DFT results

Q: What does PBE0-D3(BJ)//ωB97X-D3(BJ) give for the gas-phase oxidative addition Ru(chd)(CO)2 + CH4 → RuH(CH3)(chd)(CO)2 (chd: 1,3-cyclohexadiene) (remark: the same calculation in ωB97M-V missed its lab check on transition metals' reaction enthalpies; a species has a lower, rearranged form)?
A: The enthalpy change of the reaction at 298 K is 48.0 kJ mol⁻¹.